DFT results

Formula & Space group & Case & Method & Remark & N(E) within ~0.2 eV of E_F [states/eV per atom] & Spin polarization near the Fermi level [%] & Maximum spin magnetic moment on a single atom [μB] \\
\hline
intermetallic Fe₂Ni(101̄0) & P3̄m1, no. 164 & 10.1 Å film & DFT-LDA & doubtful & 1.238 & -28.89 & 2.588 \\